First-principles data

r2SCAN predicts that the 12 Zn atoms in amorphous Ga-Zn oxide (Ga:Zn = 5:1) (defect-free, quenched sample 7) (remark: not checked against measurements; a learned potential made the glass) has an atom-to-atom spread (1σ) of the initial-state Zn 1s shift of 0.25 eV, a lowest initial-state Zn 1s core-level shift (CLS) with respect to the mean binding energy of -0.27 eV and a highest Zn 1s binding energy shift from the atoms' average in the initial-state approximation of 0.69 eV.
r2SCAN gives the 28 Zn atoms in amorphous In-Ga-Zn-O (In:Ga:Zn = 2:1:2) (no defects, quench #5) (remark: not checked against measurements; a learned potential made the glass) an atom-to-atom spread (1σ) of the initial-state Zn 1s shift of 0.28 eV, a lowest initial-state Zn 1s core-level shift (CLS) with respect to the mean binding energy of -0.55 eV and a highest Zn 1s binding energy shift from the atoms' average in the initial-state approximation of 0.62 eV.